{"compound": "amorphous-phase Al₅W", "system": "melt-quenched", "method": "GGA-PBEsol", "remark": "a learned potential made the glass", "typical nearest W–W distance [Å]": 2.74, "typical nearest-neighbour distance from W to Al [Å]": 2.61, "typical nearest Al–Al distance [Å]": 2.62}